GeS2 (germanium disulfide) in P4_2/nmc
functional: rVV10
hole eff. mass (directional harmonic avg.): 1.229 m₀

MnScSb2 in P-3m1
functional: PBEsol+DMFT
largest long-lived d-shell local moment in the paramagnetic state: 3.614 μB
largest instantaneous d-shell magnetic moment: 3.756 μB

Ta2NbN3 in P-6, +0.75% biaxial strain parallel to (0001)
functional: r2SCAN
length of lattice vector a: 5.254 angstrom
unit-cell edge length c: 2.904 angstrom
volumetric mass density: 11.88 g/cc
mean nearest-neighbour (NN) spacing: 2.090 angstrom
distance from nitrogen to the closest atom in its first coordination shell: 2.046 angstrom
d_max from N to its first coordination shell: 2.190 angstrom

Y3Sc3Ga2N8 in R3m
functional: PET-OMat-S (machine-learned potential)
K_0: 175 GPa

MnPdO4 in P21/c
functional: r2SCAN
ΔH_f: -1.24 eV per atom

AgCuHgGeS4 in Ama2
functional: PET-OMat-S (machine-learned potential)
K_0: 53 GPa

Pb2CrWO6 in Fm-3m, +0.8% [110] uniaxial strain
functional: HSE06
magnetization M: 0.20 μ_B/atom

PbHgSeTe in P4mm
functional: r2SCAN
volumetric mass density: 8.621 g/cc
mean nearest-neighbour (NN) spacing: 2.904 angstrom
length of lattice vector a: 4.384 angstrom
unit-cell edge length c: 12.32 angstrom
mean distance d_avg of the 6 nearest atoms from the Hg site: 3.094 angstrom

CsAg2TlSe2 in P-3m1
functional: r2SCAN
ΔH_f: -0.58 eV per atom

HBr3 in P2_1/m
functional: r²SCAN+D3(BJ)
mean atomic volume: 28.4 A^3/atom

GaSe (gallium selenide) in P6_3/mmc
functional: HSE06
computed bandgap energy: 0.00 eV
experimental value: GaSe (2H): band gap 2.1 eV (indirect)

W2Mo in Cmcm, +0.8% biaxial strain parallel to (001)
functional: EAM (force field)
mean atomic volume: 16.0 A^3/atom

AgCuAl2Se4 in Amm2
functional: WC
remark: doubtful: it includes the strain energy of another functional's geometry
energy difference ΔE with respect to the I-42m ordered configuration: 9.053 meV/atom

HfV3Al2C2 in P3m1
functional: RPA@r²SCAN
ΔH_f: -0.53 eV per atom

Cu3Rh2PtNi2 in Cm
functional: PBEsol
magnetization M: 0.16 μ_B/atom

Ta2MnFeIr2Al2 in P-4m2
functional: HSE06
ΔH_f: -0.54 eV per atom

Cs2SnCl5Br in I4mm
functional: PBEsol
minimum optical phonon frequency ω_min at the Γ point (imaginary modes negative): 41.53 1/cm

Ca3MgW4O16 in C2
functional: DD-PBE0
computed bandgap energy: 5.53 eV

Hf5SnN8 in F-43m
functional: rev-vdW-DF2
electron band mass: 0.38 m₀

CaNi3Sn4O12 in Im-3
functional: PBE+U
mean atomic volume: 11.8 A^3/atom

Ta3NbSi2 in Cmcm
functional: BEEF-vdW
mean atomic volume: 16.3 A^3/atom

Cd3Be2SSe4 in R3m
functional: PBEsol
electron band mass: 0.13 m₀

Ge2H2Cl4 in P2_1/c
functional: r²SCAN+rVV10
mean atomic volume: 22.9 A^3/atom

CoCu5 in C2/m
functional: EAM (force field)
minimum optical phonon frequency ω_min at the Γ point (imaginary modes negative): 110.0 1/cm